First-principles data

[r2SCAN meta-GGA] AlAs (F-43m) with Si replacing 3.12% of the As atoms (6.8×10²⁰ cm⁻³), periodic array of neutral dopants, at the undoped r2SCAN lattice, no spin-orbit coupling (remark: not checked against measurements): VBM energy of the doped crystal relative to the pristine VBM, after alignment at the host cores = 0.160 eV, unfolded spectral weight of the valence band maximum = 85 %, Si share of the VB edge = 9.6 %, change in CBM energy due to doping, with the host atom cores as reference = 0.037 eV, spectral weight retained by the conduction band edge = 99 %, proportion of the CBM wavefunction residing on Si = 0.9 %